r2SCAN+rVV10 predicts that the etch step *InCl + Cl2(g) → *InCl-Cl + Cl (on 1 As), where Cl is shared with In (Cl2 splitting its Cl-Cl bond; once the site has reacted with 1 Cl2) on unpassivated InAs(110) surface (lateral cell area of 1.57 nm²) (remark: the saddle covers only a later part of the step) has a zero-point correction to the activation barrier (from the start of the path) of -0.01 eV and a zero-point correction to the transition-state energy (relative to the separated reactants) of 0.02 eV.